First-principles data

When TiAg2 [I4/mmm] is calculated with r²SCAN, the volume is 16.9 Å³/atom.